Calculated properties

an extra La atom in amorphous Si4O5N2, Fermi level at mid-gap by PBEsol on r2SCAN geometries (remark: not checked against measurements; a learned potential made the glass) => most stable charge state 1 e
cubic ZnSe (zinc monoselenide) in F-43m, #216, Cu interstitial at the perfect screw (0°) dislocation, Burgers vector 1/2⟨110⟩, line along ⟨110⟩, lowest core structure found, one defect per 16.0 Å of line by HSE06 on r2SCAN geometries (remark: not checked against measurements) => most stable charge state (at the core, Fermi level at mid-gap) 1 e, most stable charge state (in the bulk, Fermi level at mid-gap) 1 e, transition level above the bulk valence band (+1/-1, at the core) 2.07 eV
cubic InP (indium monophosphide) in F-43m, #216, substitutional Se on the P site at the In-core 90° Shockley partial, Burgers vector 1/6⟨112⟩, line along ⟨110⟩, glide plane (111), core structure: glide set, with the double-period reconstruction, one defect per 16.7 Å of line by HSE06 on r2SCAN geometries (remark: not checked against measurements) => most stable charge state (at the core, Fermi level 64% of the way up the gap) 1 e, most stable charge state (in the bulk, Fermi level 64% of the way up the gap) 1 e
added Rh atom in a-Sc$_2$O$_3$, Fermi level at mid-gap by PBEsol on r2SCAN geometries (remark: not checked against measurements; a learned potential made the glass) => most stable charge state 1 e